Mn$_{3}$NiN (space group P4/mmm, no. 123), +1% uniaxial strain along [110] by rev-vdW-DF2 => N(E) within ~0.2 eV of E$_{F}$ 0.901 states/eV per atom, spin polarization near the Fermi level 53.64 %, maximum local spin moment 3.191 μ_B
CdZnSSe (space group P3m1, no. 156), -1.2% biaxial strain in the (0001) plane by PBE+D3(BJ) => V/N 23.4 A^3/atom
orthorhombic ZnGeN$_{2}$ by revPBE => computed minimum direct band gap 1.585 eV [experiment: band gap = 3.4 eV (vapor-liquid-solid grown, photoluminescence)]
Pb$_{2}$SeTe (space group R-3m, no. 166), -1% biaxial strain in the (0001) plane by GFN1-xTB (tight binding) (remark: without LO-TO splitting) => highest Γ-point phonon frequency 170 cm^-1